DFT results

The complex formed by a Sr dopant on a Hf site and a Ta dopant on a Hf site in ordered Hf₀.₅Zr₀.₅O₂ (Pc, no. 7) (compositionally ordered alloy) was studied in PBE0 (remark: the host may rearrange around Sr_Hf–Ta_Hf(+2); the host may rearrange around Sr_Hf(+1)), where its E_bind for (Sr_Hf-Ta_Hf)•• from Sr_Hf• + Ta_Hf• (energy cost of separating the pair) equals 0.13 eV.

Within r²SCAN+rVV10, lead(II) ferrocyanide (P3̄, no. 147) is found to have a monolayer electron affinity of 0.84 eV, a monolayer thickness between outermost atomic centers of 6.07 Å, a monolayer strain on release from the crystal of 5.5 %, an interlayer d-spacing of the bulk of 5.27 Å and a closest atomic contact between neighboring layers of 2.85 Å.

Within r²SCAN+rVV10, the AuInSe₂(105) surface (I4̄2m, no. 121) (Se termination above Au and In, from the bulk band edges) is found to have an electron affinity of 4.15 eV.

Within RPA+ on r²SCAN's orbitals, Br migration by the interstitial mechanism in GaP (zinc-blende, charge +1) (remark: not checked against measurements) is found to have a migration energy for three-dimensional diffusion of 1.03 eV.

Within r2SCAN meta-GGA, the PuPt₅(101̄1) surface (P6/mmm, no. 191) (Pt termination above Pt and Pt and, on the other side, PuPt₂ termination above Pt) is found to have a γ_avg of 1.80 J/m² and an azimuthally averaged mean surface stress (tensile > 0) of 1.3 N/m.

the bismuth oxytelluride(001) surface (I4/mmm, no. 139) (a half layer of Te termination above Bi) was studied in r2SCAN meta-GGA, where its perpendicular relaxation of the outermost tellurium atoms away from the slab's central plane equals -0.18 Å.

Within HSE06 hybrid DFT, the complex formed by a S dopant on an O site and a W dopant on a Hf site in monoclinic hafnia (remark: S_O–W_Hf(+8) may not be converged; the host may rearrange around S_O–W_Hf(+8); a level of S_O–W_Hf may be missing) is found to have a metastable (8+/7+) transition level above the valence band of 1.28 eV and a metastable (8+/7+) transition level below the conduction band of 4.41 eV.

Within r²SCAN+rVV10 with HSE06 band edges, MgCdSe2 (P-4m2) is found to have a p-type pinning energy E_pin(p) − E_VBM of 0.12 eV and an n-type Fermi-level limit below the conduction band edge of -0.49 eV.

A dilute Ta solute in Ni3Sn4 (C2/m) was studied in r2SCAN meta-GGA (remark: it replaces Sn), where its enthalpy of dissolution per solute atom at saturation equals 1.14 eV and its volume change equals -4.8 Å³ per solute atom.

A Rb vacancy in Cs₂RbGe₂Br₇ (C2/m, no. 12) (host decomposition products as atomic reservoirs) was studied in r²SCAN+rVV10 with HSE06 band edges, where its energy of formation for net charge 0 with the electron chemical potential at the VBM equals 0.96 eV and its energy of formation for net charge -1 with the electron chemical potential at the VBM equals 0.97 eV.

the Nd₄PdO₇(114) surface (P1̄, no. 2) (O termination above Nd₄PdO₅) was studied in r2SCAN meta-GGA, where its perpendicular relaxation of the outermost oxygen atoms away from the slab's central plane equals -0.46 Å.

Within HSE06 hybrid DFT, AlSbO₃ (R3̄, no. 148) is found to have a calculated single-layer band gap of 5.11 eV.

Within r2SCAN meta-GGA, the strontium yttrium tantalate(001) surface (P2₁/c, no. 14) (2 O termination above YTa, from the bulk band edges) is found to have a VBM depth below vacuum of 5.92 eV.

The Al–Fe exchange defect in Fe₃Al₁₃ (R3c, no. 161) (charge: 0) was studied in r2SCAN meta-GGA, where its energy required to interchange two atoms on nearby lattice sites equals 0.99 eV.

Within r2SCAN meta-GGA, the (10-2) surface of Mg5Si2O8F2 (P21/c) (ending in Mg over F and O) is found to have an E − E_VBM of occupied surface states of 0.26 eV, an E_CBM − ESS (lowest unoccupied surface state) of 1.28 eV and an average surface stress (fxx + fyy)/2 (positive in tension) of -1.8 N/m.

Sb on the Ga site in ordered Ga₀.₈Al₀.₂Sb (R3m, no. 160) (on the 3a site, fractional coordinates 0, 0, 0) was studied in r²SCAN+rVV10 with HSE06 band edges (remark: further charges may be stable), where its zero-phonon energy for electron capture at a centre of charge +2 equals 0.74 eV, its Franck-Condon shift dFC for capture of an electron by a center of charge +2 equals 0.10 eV, its mean energy of the phonons coupled to electron capture by a center of charge +2 equals 19 meV, its lower-bound Huang-Rhys factor for capture of an electron by the defect with charge +2 equals 5.1, its classical barrier height Eb for radiationless electron capture at defect charge +2 equals 1.09 eV and its luminescence peak if a centre of charge +2 captures an electron radiatively equals 0.65 eV.